Simulation summary

MnF3 (space group R3) was studied in r2SCAN+U, where its computed VBM–CBM gap equals 1.92 eV.
P₄S₃ (space group Pnma, orthorhombic) was studied in r2SCAN+D4, where its ρ equals 2.12 g/cm^3 and its energy above the convex hull of competing phases equals 5 meV atom⁻¹. When P4S3 (phase not stated) is measured, the density is 2.03 g/cm³ (290 K, orthorhombic).